DFT results

Within r2SCAN meta-GGA, La4NiIn in P21/m is found to have a local magnetic moment on In of -0.04 μB.
NpPuO4 in R-3m was studied in r²SCAN+U, where its local magnetic moment on Np equals 2.67 μB and its local magnetic moment on Pu equals 3.68 μB.
Within r²SCAN+rVV10, RbMnPuS3 in Cmcm is found to have a local magnetic moment on Mn of 4.03 μB and a local magnetic moment on Pu of -4.60 μB.
CaCuMnTe3 in P21/m was studied in r²SCAN+rVV10, where its local magnetic moment on Mn equals 4.19 μB.
Within r2SCAN meta-GGA, Sr2Ca3Ga2 in C2/m is found to have a local magnetic moment on Ga of 0.07 μB.
BaCrF4 in I4/mcm was studied in r²SCAN+U, where its local magnetic moment on Cr equals 3.04 μB.
Within r2SCAN meta-GGA, FeNi5Ir2 in Pbam is found to have a local magnetic moment on Fe of 3.16 μB and a local magnetic moment on Ir of 0.62 μB.
Within r2SCAN meta-GGA, CaFe3Ge2 in P63/mmc is found to have a local magnetic moment on Ca of -0.05 μB and a local magnetic moment on Ge of -0.07 μB.
Within r2SCAN meta-GGA, Fe6AlSi in P4/mmm is found to have a local magnetic moment on Al of -0.17 μB and a local magnetic moment on Si of -0.18 μB.
Mn6FeCo in P4/mmm was studied in r2SCAN meta-GGA, where its local magnetic moment on Fe equals 1.60 μB and its local magnetic moment on Co equals 1.51 μB.
Within r²SCAN+rVV10, Hg3NpSe2Cl6 in C2/m is found to have a local magnetic moment on Np of 2.86 μB.
Within r2SCAN meta-GGA, Cs3EuF7 in Cm is found to have a local magnetic moment on Eu of 5.48 μB.
Within r2SCAN meta-GGA, Rb2CmO3 in C2/m is found to have a magnetic moment per Cm site of 5.90 μB.
Within r2SCAN meta-GGA, HfMnCo4 in F-43m is found to have a local magnetic moment on Hf of -0.33 μB, a local magnetic moment on Mn of 3.76 μB and a local magnetic moment on Co of 1.71 μB.
CsCe(CO3)2 in C2/c was studied in r²SCAN+U, where its local magnetic moment on Ce equals 0.95 μB.
NaAmGeO4 in Pnma was studied in r2SCAN meta-GGA, where its local magnetic moment on Am equals 5.36 μB.
Ba2UCmO6 in Fm-3m was studied in r²SCAN+U, where its local magnetic moment on U equals 0.94 μB and its magnetic moment per Cm site equals 6.27 μB.
Within r²SCAN+rVV10, Rb4NpSe5 in I4 is found to have a local magnetic moment on Np of 2.50 μB.
Ti2CuAl in P4/mmm was studied in r2SCAN meta-GGA, where its local magnetic moment on Ti equals 0.69 μB and its local magnetic moment on Cu equals 0.05 μB.
Hg2USe2 in C2/m was studied in r²SCAN+rVV10, where its local magnetic moment on U equals 2.34 μB and its local magnetic moment on Se equals -0.07 μB.
RbNpN2 in C2/m was studied in r2SCAN meta-GGA, where its local magnetic moment on Np equals 1.70 μB and its local magnetic moment on N equals -0.11 μB.
K2NbI8 in C2/m was studied in r²SCAN+rVV10, where its local magnetic moment on Nb equals 0.19 μB.
RhRuNbO6 in P-31c was studied in r2SCAN meta-GGA, where its local magnetic moment on Rh equals 0.03 μB, its local magnetic moment on Ru equals 1.05 μB and its local magnetic moment on O equals 0.09 μB.
Within r²SCAN+rVV10, K2NbBr2Cl4 in C2/m is found to have a local magnetic moment on Nb of 0.63 μB.
Within r²SCAN+rVV10, ThSb in Pm-3m is found to have a local magnetic moment on Th of 0.34 μB.
ScTiFe4 in F-43m was studied in r2SCAN meta-GGA, where its local magnetic moment on Sc equals -0.58 μB, its local magnetic moment on Ti equals -1.40 μB and its local magnetic moment on Fe equals 2.55 μB.
Within r2SCAN meta-GGA, Ni2PtCu3 in R-3m is found to have a local magnetic moment on Pt of 0.06 μB.
C15H11CuN11 in P-1 was studied in r²SCAN+rVV10, where its local magnetic moment on Cu equals 0.62 μB.
Ba2MnO3F in P4/nmm was studied in r²SCAN+U, where its local magnetic moment on Mn equals 3.42 μB.
Within r2SCAN meta-GGA, VNi6Ir2 in C2/m is found to have a local magnetic moment on V of -0.37 μB and a local magnetic moment on Ir of 0.30 μB.
UOs2 in P63/mmc was studied in r2SCAN meta-GGA, where its local magnetic moment on U equals 1.81 μB.
Within r2SCAN meta-GGA, Ti6Mn5Rh in Immm is found to have a local magnetic moment on Rh of 0.09 μB.